Computed values

Compound & Symmetry & System & Theory & Remark & Result \\
\hline
the gas-phase reaction HfCp2H2 → HfCp2H + H & - & - & PBE0-D3(BJ) & not checked against measurements & bond dissociation enthalpy at 298 K 297.3 kJ mol⁻¹; reaction entropy at 298 K and 1 bar 120 J/(mol K) \\
gaseous TeS2 & - & name: tellurium disulfide & PBE0-D3(BJ)//ωB97X-D3(BJ) & not checked against measurements & IE_v 9.29 eV; IE_ad (rearranged cation structure) 8.31 eV; vertical electron affinity (VEA) 2.55 eV; vertical detachment energy of the anion 2.73 eV \\
monoclinic HfO$_{2}$ & P2$_{1}$/c & point defect O$_{\mathrm{i}}$, charge -1, spin 1/2, about C1 symmetry, nucleus: Hf with 8 O at 2.05 to 2.32 Å, 2.18 Å from the atom with the most spin & r²SCAN on HSE06 geometries & this charge is never the stable one; the isotropic part lacks core polarization & isotropic component of the ¹⁷⁷Hf hyperfine tensor -19.3 MHz; ¹⁷⁷Hf anisotropic hyperfine parameter b (A∥ = a + 2b) -0.62 MHz \\
Si$_{2}$N$_{2}$O & Cmc2$_{1}$ & point defect Al$_{\mathrm{Si}}$, charge 0, spin 1/2, about C1 symmetry, nucleus: N with 2 Si at 1.68 to 1.70 Å and 1 Al at 1.81 Å, 2.89 Å from the atom with the most spin & HSE06 hybrid DFT & - & net p-electron spin within the atom's projector augmented-wave sphere 0.039 electrons \\